## LiSc<sub>2</sub>HfO<sub>2</sub>N<sub>2</sub> in R-3m, #166
r2SCAN+rVV10 results
ρ: 6.47 g/cm^3
E<sub>compound</sub> − E<sub>competing</sub> phases: 45 meV/atom
cohesive energy: 6.70 eV atom⁻¹
density of states at the Fermi energy: 0.11 per eV per atom

## CdAs2 in I4122, temperature: 300, bands: hse06, carriers: holes, doping: 19
AMSET without the carriers' screening of phonons (r2SCAN's bands fitted to HSE06's, with spin-orbit coupling) results
Seebeck coefficient calculated with AMSET at 300 K and a hole concentration of 10¹⁹ cm⁻³: 286 μV K⁻¹
maximum p-type power factor at 300 K from AMSET: 22.1 μW/(cm K²)
AMSET best-axis power factor S²σ at optimal hole doping at 300 K: 30.4 μW/(cm K²)
p-type power factor anisotropy at 300 K (AMSET, best-axis peak over worst-axis value at the same doping): 1.7
ZT_max (p-type, T = 300 K, κ<sub>ph</sub> assumed): 0.36

## TlLa<sub>2</sub>NbW<sub>2</sub>O<sub>12</sub> in C2/c, #15, temperature: 300
r2SCAN results
lattice thermal conductivity κ<sub>L</sub> in the c direction at 300 K from the phonon BTE with the r2SCAN functional: 0.92 W/(m K)

## pyrite copper disulphide
PBEsol results
G-modulus: 41 GPa
elastic modulus (E): 107 GPa

## ScTiCN in P4/mmm
r2SCAN results
formation enthalpy: -1.53 eV atom⁻¹

## TiO2-II in Pbcn, temperature: 300, bands: hse06, carriers: holes, doping: 19
phonons at Γ and the response to a field (r2SCAN) results
static dielectric constant ε<sub>s</sub> (AMSET input): 64.8
effective POP energy: 91 meV

## ScAl<sub>7</sub>N<sub>8</sub> in Pm, #6
HSE06 results
computed E<sub>gap</sub>: 4.67 eV

## nickel(II) metavanadate (NiV<sub>2</sub>O<sub>6</sub>) in C2/m, #12, (10-1)-oriented surface
r2SCAN+U results
surface energy: 0.62 J/m^2